Computed values

[HSE06] cubic ordered Ga0.875Al0.125As [F-43m], magnesium interstitial, an ordered alloy: shortest Mg–As bond length, q = +2 = 2.53 Å